Calculated properties

the interface of AlSb0.4375As0.5625 with CdS on a (110) InP substrate was studied in HSE06 with spin–orbit coupling (remark: this method failed a lab check: barrier for electrons), where its band offset CBM(CdS) − CBM(AlAs0.5625Sb0.4375) equals -0.988 eV.

GaN covered by Ti0.7Sc0.3O1.85 was studied in r²SCAN with hybrid band edges (remark: a learned potential made the glass), where its hole barrier height equals 0.907 eV.

MgGeP2 (100) [I-42d]/ZnSiAs2 (100) [I-42d], lattice match 3 was studied in r²SCAN+rVV10 with HSE06 band edges (remark: not checked against measurements), where its band offset VBM(MgGeP2) − VBM(ZnSiAs2) equals -0.70 eV and its band offset CBM(MgGeP2) − CBM(ZnSiAs2) equals -0.31 eV.

WTe2 (001) [Pmn2_1] on BeO (10-10) [P6_3mc] was studied in r²SCAN+rVV10 (remark: this method failed a lab check: work of separation), where its work of separation equals 0.34 J m⁻².

4H-SiC covered by Be2Ga2O5 was studied in dielectric-dependent PBE0 (remark: a learned potential made the glass), where its calculated Eg (insulator) equals 5.958 eV.

HfSeS/HfS2 bilayer was studied in r²SCAN+rVV10 with HSE06 band edges (remark: this method failed a lab check: barrier for holes), where its band offset VBM(HfS2) − VBM(HfSeS) equals -0.740 eV.

Fe4N (110) [Pm-3m] on HgCdTe2 (100) [P-4m2] [zincblende (110)] was studied in r²SCAN+rVV10 (remark: this method failed a lab check: work of separation), where its work of separation equals 1.96 J m⁻².

LaPd5 on top of O-terminated diamond (110) was studied in DFT-r2SCAN, where its interface energy equals 1.22 J m⁻².

Within DFT-r2SCAN, NiSb2 on top of β-Ga2O3 (100) is found to have an interface energy of 1.16 J m⁻².

Within r²SCAN+rVV10, P6/mmm BaAg5(11-21) on Fd-3m PrMg2(111) is found to have a work of separation of 1.63 J m⁻², a minimum atom–atom distance between film and substrate of 2.73 angstrom and a contact potential Vc of 0.10 eV.

Within r²SCAN+rVV10, Fd-3m HfW2(100) on Cmc21 SrBi2Ta2O9(100) (remark: this method failed a lab check: work of separation) is found to have a work of separation of 4.91 J m⁻².

Within r²SCAN with hybrid band edges, 4H-SiC covered by Al0.7Ta0.3O1.54N0.17 (remark: a learned potential made the glass; this method failed a lab check: barrier for electrons) is found to have an electron barrier height of 0.635 eV.

I-42m Cu2CdGeSe4(103) on Cm AlGa3N4(010) [wurtzite (11-20)] was studied in r²SCAN+rVV10, where its work of separation equals 0.68 J m⁻², its minimum atom–atom distance between film and substrate equals 1.90 angstrom and its interface dipole Δ equals 0.43 eV.

NbPd3 (112) [I4/mmm] on AlN (11-20) [P6_3mc] was studied in r²SCAN+rVV10, where its minimum atom–atom distance between film and substrate equals 2.01 angstrom and its interface dipole Δ equals 0.90 eV.

In(101) on Si-ended V3Si(111) (A15 structure) was studied in r²SCAN+rVV10, where its work of separation equals 2.23 J m⁻², its effective work of adhesion min(W_sep, 2γ_metal) equals 1.03 J m⁻², its equilibrium wetting angle θeq equals 0 ° and its interfacial spacing d equals 1.80 angstrom.

Within r²SCAN+rVV10 with HSE06 band edges, ZrW2 (110) [Fd-3m]/RbHgF3 (110) [Pm-3m] (remark: this method failed a lab check: a barrier's change between two metals on one substrate) is found to have an n-type barrier height of -0.05 eV and a p-type barrier height of 2.28 eV.

TiC (100) [Fm-3m] on ZnGa2O4 (100) [Fd-3m] was studied in r²SCAN+rVV10, where its minimum atom–atom distance between film and substrate equals 2.02 angstrom and its interface dipole Δ equals -0.80 eV.

Within r²SCAN+rVV10 with HSE06 band edges, Fd-3m Gd2Ti2O7(100) on Fm-3m SrO(100) (remark: 4f levels left out) is found to have a band offset VBM(Gd2Ti2O7) − VBM(SrO) of -0.68 eV and a band offset CBM(Gd2Ti2O7) − CBM(SrO) of -0.96 eV.

NdZn (100) [Pm-3m] on SrTa2O6 (001) [Pnma] was studied in r²SCAN+rVV10, where its minimum atom–atom distance between film and substrate equals 2.36 angstrom and its interface dipole Δ equals -0.16 eV.

the Ti2CCl2/1L-α-In2Se3 (octahedral In down) junction was studied in r²SCAN+rVV10 with HSE06 band edges (remark: this method failed a lab check: a barrier's change between two contacts, against spectra), where its n-type barrier height equals -0.113 eV and its p-type barrier height equals 1.651 eV.

Within r²SCAN+rVV10 with HSE06 band edges, Pa-3 PdSb2(110) on Fm-3m CaF2(110) (remark: this method failed a lab check: a barrier's change between two metals on one substrate) is found to have an n-type barrier height of 4.24 eV and a p-type barrier height of 5.25 eV.

Within r²SCAN+rVV10, Ni (111) [Fm-3m] on GaGeTe (0001) [R-3m] is found to have a minimum atom–atom distance between film and substrate of 2.64 angstrom and an interface dipole Δ of 0.93 eV.

Within r²SCAN+rVV10 with HSE06 band edges, Ni2Ge (101) [Pnma]/CuPN2 (100) [I-42d] (remark: this method failed a lab check: a barrier's change between two metals on one substrate) is found to have an n-type barrier height of 2.14 eV and a p-type barrier height of 1.14 eV.

the interface between Rh (111) and Ta2O5 (100) was studied in r²SCAN+rVV10, where its interfacial spacing d equals 2.00 angstrom.